Simulation summary

| crystal | space group | case | method | remark | highest zone-center phonon frequency [cm-1] |
|---|---|---|---|---|---|
| GaAl$_2$Sb$_3$ (gallium aluminum antimonide) | Imm2, no. 44 | - | DFT (r2SCAN) | without LO-TO splitting | 316 |
| Ba2IrZnO6 | Fm-3m | - | hybrid DFT (HSE06) | not the ground state; without LO-TO splitting | 770 |
| intermetallic NaSrHgBi | F$\bar{4}$3m, no. 216 | - | DFT-PBEsol | without LO-TO splitting | 138 |
| MgHf$_3$N$_4$ (magnesium hafnium nitride) | Pm$\bar{3}$m, no. 221 | +2.4% [001]/[110] shear strain | hybrid DFT (HSE06) | without LO-TO splitting | 561 |
| MgZn$_2$Se$_3$ (magnesium zinc selenide) | P$\bar{4}$m2, no. 115 | - | PET-OMAD-S (machine-learned potential) | without LO-TO splitting | 336 |
| Mn$_6$N (manganese nitride) | P$\bar{3}$1m, no. 162 | (0001) biaxial strain, ε = +1.6% | hybrid DFT (HSE06) | without LO-TO splitting | 642 |
| Ba$_3$SrNb$_2$O$_9$ (barium strontium niobium oxide) | P$\bar{3}$m1, no. 164 | (10$\bar{1}$0) biaxial strain, ε = -3% | DFT (r2SCAN) | without LO-TO splitting | 854 |
| Ga$_2$AlInSb$_3$As | Pm, no. 6 | - | PET-OMat-S (machine-learned potential) | without LO-TO splitting | 302 |
| ZnMoN$_2$ (zinc molybdenum nitride) | P6$_3$mc, no. 186 | - | PET-MAD-S 1.6 (machine-learned potential) | without LO-TO splitting | 842 |
| Tl$_2$TiBr$_6$ (thallium titanium bromide) | C2/m, no. 12 | using the Tl$_2$ZrBr$_6$ cell parameters | hybrid DFT (HSE06) | without LO-TO splitting | 252 |
| TiHf$_2$NbC$_2$ (titanium hafnium niobium carbide) | Pm, no. 6 | - | MACE-MPA-0 (machine-learned potential) | without LO-TO splitting | 547 |
| intermetallic Sr$_2$Pt$_2$Sn | Immm, no. 71 | - | PET-OMat-S (machine-learned potential) | without LO-TO splitting | 158 |